shorted capacitor of (0001)-oriented wurtzite-type GaN with (001)-oriented, NbO2-terminated SrNbO3 electrodes, d = 8 cation planes, cubic perovskite SrNbO3 strained onto the film lattice, single-domain state by r2SCAN+rVV10 (remark: not checked against measurements) → lowest eigenvalue of the in-plane strain tensor of the electrode matched to the film (tension positive) -3.2 %, maximum principal strain of the electrode matched to the film (tensile positive) 0.6 %